Calculated properties

manganese copper hydride (Mn$_{2}$CuH$_{4}$) (Fd$\bar{3}$m) by r2SCAN => cell volume per atom 7.4 Å^3/atom
calcium platinum silicide (CaPtSi$_{3}$) (I4mm) by PBE => cell volume per atom 17.9 Å^3/atom
niobium iodide (NbI$_{3}$) (Pmmn) by r2SCAN+D4 => cell volume per atom 37.2 Å^3/atom
Cs2CdTe4 (I-42d) by r2SCAN+rVV10 => cell volume per atom 45.5 Å^3/atom